According to r²SCAN, Pd6Al2B (Fm-3m) has a L* (CIELAB colour) of 84, a redness (a*) of 0.00, a colour coordinate b* of 6 and a chroma in the CIE L*a*b* colour space of 6.
According to r2SCAN+rVV10, orthorhombic SrSeBr (#64) has an imaginary part of the interband dielectric function at 0.5 eV of 0.04, an imaginary part of the interband dielectric function at 0.75 eV of 0.26, an imaginary part of the interband dielectric function at 1 eV of 1.3, an imaginary part of the interband dielectric function at 1.25 eV of 1.0, an imaginary part of the interband dielectric function at 1.5 eV of 0.66 and an imaginary part of the interband dielectric function at 2 eV of 0.32.